Calculated properties

| Crystal | Space group | Method | ΘD (elastic) [K] |
|---|---|---|---|
| CaHg2 | P6/mmm, #191 | PBEsol | 164.9 |
| Li8SeO3 | Pm-3m, #221 | PET-OMAD-S+D3(BJ) (machine-learned potential) | 636.4 |
| B3NP2 | Imm2 | PET-OMat-S (machine-learned potential) | 1176 |
| Y3ZrB8 | P6/mmm, #191 | PET-OMAD-S (machine-learned potential) | 788.4 |
| ordered Ge0.75Si0.25 | P-4m2, #115 | PBEsol | 397.6 |
| alpha-NbPd3 | - | PBEsol | 392.1 |
| IrF3 | R-3c, #167 | PBEsol | 267.9 |
| tetragonal TlInSe2 | - | PBEsol | 157.7 |